At the DFT (r2SCAN) level, aluminum arsenate (AlAsO$_{4}$) (Cmmm) (600 K) shows a 50% thermal conductivity accumulation frequency of 155 cm^-1 and a 90% thermal conductivity accumulation frequency of 442 cm^-1.
According to r2SCAN+rVV10, Nb$_{2}$Te$_{3}$ (C2/m) (300 K) has a 50% thermal conductivity accumulation frequency of 39 cm^-1 and a 90% thermal conductivity accumulation frequency of 99 cm^-1.
According to DFT (r2SCAN), Ca$_{2}$ZnN$_{2}$ (I4/mmm) (600 K) has a 50% thermal conductivity accumulation frequency of 103 cm^-1 and a 90% thermal conductivity accumulation frequency of 259 cm^-1.
According to DFT (r2SCAN), half-Heusler ScNiSb (F-43m) (at 300 K) has a 50% thermal conductivity accumulation frequency of 91 cm^-1 and a 90% thermal conductivity accumulation frequency of 136 cm^-1.
At the DFT (r2SCAN) level, CdZn$_{2}$O$_{3}$ (Cc) (300 K) shows a 50% thermal conductivity accumulation frequency of 50 cm^-1 and a 90% thermal conductivity accumulation frequency of 150 cm^-1.
According to r2SCAN+rVV10, tetragonal CsAuCl3 perovskite (I4/mmm) (at 300 K) has a 50% thermal conductivity accumulation frequency of 31 cm^-1 and a 90% thermal conductivity accumulation frequency of 90 cm^-1.
At the DFT (r2SCAN) level, BaBi2O6 (P-31m) (at 600 K) shows a 50% thermal conductivity accumulation frequency of 49 cm^-1 and a 90% thermal conductivity accumulation frequency of 204 cm^-1.
According to r2SCAN+rVV10, Ge$_{3}$SeS$_{2}$ (P2$_{1}$/m) (300 K) has a 50% thermal conductivity accumulation frequency of 56 cm^-1 and a 90% thermal conductivity accumulation frequency of 108 cm^-1.